Calculated properties

SnPb5Si2 (Amm2)
functional: DFT-PBEsol
density of states within about 0.2 eV of the Fermi level: 0.230 states/eV per atom

NbMoRhAl5 (Pmm2)
functional: vdW-DF
density of states within about 0.2 eV of the Fermi level: 0.561 states/eV per atom

Co$_{3}$Fe$_{2}$Mn (P4/mmm, #123), (110) biaxial strain, ε = +1.2%
functional: DFT (r2SCAN)
density of states within about 0.2 eV of the Fermi level: 0.209 states/eV per atom
spin polarisation near the Fermi level: 38.85 %
largest spin moment on one atom: 3.415 μB
energy relative to the unstrained cell: 4.323 meV/atom
mean in-plane stress, positive in tension: 4.890 GPa

Mo3Cu (Pm-3n)
functional: r2SCAN+rVV10
remark: doubtful: the average over energy may be far from the value at the Fermi level itself, and can even change the other way
density of states within about 0.2 eV of the Fermi level: 0.718 states/eV per atom

CoSi (C2/m, #12)
functional: DFT-PBEsol
remark: doubtful: it relaxed to a cell whose proportions differ from the given one's by over 8%
density of states within about 0.2 eV of the Fermi level: 0.735 states/eV per atom
mean Fermi velocity: 3.498 10⁵ m/s

Y6AlSnC2 (Fm-3m)
functional: WC
density of states within about 0.2 eV of the Fermi level: 0.301 states/eV per atom

YScCu2 (P4/mmm)
functional: DFT-PBEsol
density of states within about 0.2 eV of the Fermi level: 0.658 states/eV per atom
mean Fermi velocity: 4.384 10⁵ m/s
shear modulus (Hill average): 36.25 GPa
Young's modulus (Hill average): 95.39 GPa
elastic constant C11: 119.7 GPa
elastic constant C12: 69.16 GPa

TaTiS$_{3}$Se (P3m1, #156)
functional: DFT (r2SCAN)
density of states within about 0.2 eV of the Fermi level: 0.400 states/eV per atom

SnAl$_{2}$Ni$_{3}$ (P$\bar{3}$m1, #164)
functional: DFT (LDA)
density of states within about 0.2 eV of the Fermi level: 0.308 states/eV per atom

FeNbHf (Imma, #74), at the lattice parameters of TaNbFe
functional: DFT (LDA)
density of states within about 0.2 eV of the Fermi level: 0.823 states/eV per atom

NiHfP (P$\bar{6}$m2, #187), (0001) biaxial strain, ε = -2.4%
functional: DFT (r2SCAN)
density of states within about 0.2 eV of the Fermi level: 0.479 states/eV per atom
mean Fermi velocity: 4.778 10⁵ m/s
energy relative to the unstrained cell: 22.93 meV/atom
mean in-plane stress, positive in tension: -11.51 GPa

HgPtTi (P4/nmm, #129), shear strain of +3.6% between the [100] and [001] directions
functional: optB86b-vdW
density of states within about 0.2 eV of the Fermi level: 0.898 states/eV per atom

Ta2W3 (R-3m)
functional: hybrid DFT (HSE06)
density of states within about 0.2 eV of the Fermi level: 0.488 states/eV per atom

Au3Cu (Pm-3m)
functional: hybrid DFT (HSE06)
remark: doubtful: the k-mesh, or the interpolation on it, may be too coarse
density of states within about 0.2 eV of the Fermi level: 0.286 states/eV per atom
mean Fermi velocity: 9.668 10⁵ m/s

NiAuO$_{2}$ (P6$_{3}$/mmc, #194)
functional: r2SCAN-L
density of states within about 0.2 eV of the Fermi level: 0.423 states/eV per atom
spin polarisation near the Fermi level: 97.00 %
largest spin moment on one atom: 0.984 μB

PtPd$_{2}$V (P4/mmm, #123)
functional: DFT (LDA)
density of states within about 0.2 eV of the Fermi level: 1.076 states/eV per atom
mean Fermi velocity: 2.313 10⁵ m/s
spin polarisation near the Fermi level: 83.97 %
largest spin moment on one atom: 1.163 μB